Simulation summary

formula, symmetry, system, method, computed HOMO-LUMO energy gap ΔE_HL [eV]
orthorhombic In2Ga5As2Sb5, "Imm2, orthorhombic", "As_Sb× center (next to 4 Ga), 28-site supercell", r2SCAN+SOC, 0.050